{"compound": "GdAg3Cl6", "space_group": "R-3", "method": "PBE+U", "E_f [eV atom⁻¹]": -1.55}
{"compound": "VW", "space_group": "#65", "method": "GGA-PBEsol", "E_f [eV atom⁻¹]": -0.07}